Simulation summary

Formula & Case & Method & Remark & Result \\
\hline
amorphous gallium-zinc oxide (2:1 Ga:Zn) & O atom (bonded to 2 Ga and 1 Zn; 3.09 Å from the defect) at interstitial H (charge -1; as a hydroxyl; nearest metals Ga at 2.5 Å, Zn at 2.5 Å, Zn at 2.5 Å, Ga at 3.0 Å and Ga at 3.0 Å) & LAK on r²SCAN geometries & such values missed their lab check; a learned potential made the glass; metals trap two of the electrons; includes a lasting rearrangement of the glass & ¹⁷O quadrupolar coupling constant C_Q 4.91 MHz \\
amorphous indium-gallium oxide (3:1 In:Ga) & O atom (bonded to 2 In and 1 Ga; 3.16 Å from the defect) at interstitial H (charge -1; as H on metal; nearest metals Ga at 1.6 Å, In at 2.4 Å, In at 3.1 Å, In at 3.3 Å and Ga at 3.6 Å) & r2SCAN & such values missed their lab check; a learned potential made the glass; usually not the lowest form at this charge; includes a lasting rearrangement of the glass & ¹⁷O quadrupolar coupling constant C_Q 5.92 MHz; EFG asymmetry parameter η 0.37 \\